Simulation summary

With r2SCAN+rVV10, we obtain for tetragonal (P4mm) BaTiO₃(001) sandwiched between short-circuited Cr(001) electrodes (16 cation planes thick, ending in TiO2 below and BaO above, bcc Cr strained to fit the film, abrupt single-domain model, polarized away from the top interface, planes counted from the interface that the polarization points away from) (remark: not checked against measurements) a polar cation–anion off-centring along the film normal in cation layer 7 of 0.14 Å, a polar cation–anion off-centring along the film normal in cation layer 8 of 0.15 Å, a polar cation–anion off-centring along the film normal in cation layer 9 of 0.14 Å, a polar cation–anion off-centring along the film normal in cation layer 10 of 0.15 Å, a polar cation–anion off-centring along the film normal in cation layer 11 of 0.13 Å and a polar cation–anion off-centring along the film normal in cation layer 12 of 0.14 Å.
Calculations on a short-circuited capacitor of tetragonal P4mm PbZr₀.₅Ti₀.₅O₃(001) with TiC(001) electrodes (16 cation planes thick, ending in (Zr,Ti)O2 below and PbO above, ordered alloy, rock-salt TiC strained to fit the film, abrupt single-domain model, polarized toward the top interface, planes counted from the interface that the polarization points away from) with r2SCAN+rVV10 (remark: not checked against measurements; the electrode is strained by up to 7.7%) yield a polar cation–anion off-centring along the film normal in cation layer 7 of 0.32 Å, a polar cation–anion off-centring along the film normal in cation layer 8 of 0.42 Å, a polar cation–anion off-centring along the film normal in cation layer 9 of 0.32 Å, a polar cation–anion off-centring along the film normal in cation layer 10 of 0.42 Å, a polar cation–anion off-centring along the film normal in cation layer 11 of 0.32 Å and a polar cation–anion off-centring along the film normal in cation layer 12 of 0.42 Å.
Calculations on a shorted MIM capacitor with a wurtzite Al₀.₆₇Sc₀.₃₃N(0001) dielectric and Pt(111) electrodes (8 cation planes thick, ordered alloy with zigzag chains of the rarer cation, fcc Pt strained to fit the film, abrupt single-domain model, polarized from bottom to top, with one added N atom in the layer of cation plane 6 from the bottom, one per 55 Å², neutral cell, planes counted from the interface that the polarization points away from) with r2SCAN+rVV10 (remark: not checked against measurements) yield a polar cation–anion off-centring along the film normal in cation layer 7 of 0.49 Å and a polar cation–anion off-centring along the film normal in cation layer 8 of 0.53 Å.
Calculations on the short-circuited Co/wz-Al₀.₈₆Sc₀.₁₄N/Co heterostructure with all layers (0001)-oriented (8 cation planes thick, ordered alloy with zigzag chains of the rarer cation, hcp Co strained to fit the film, abrupt single-domain model, planes counted from the interface that the polarization points away from) with r2SCAN+rVV10 (remark: not checked against measurements; an electrode reconstructed) yield a polar cation–anion off-centring along the film normal in cation layer 7 of 0.56 Å and a polar cation–anion off-centring along the film normal in cation layer 8 of 0.61 Å.